Calculated properties

Formula, System, Functional, Remark, Thickness below which it is more stable than the wurtzite (P63mc) phase (at that phase's density) [nm]
free film of body-centred tetragonal (P42/mnm) ZnO, "clean, from E_bulk and γ only", r2SCAN+rVV10, this method missed its lab check; rough under about 2 nm, 1.4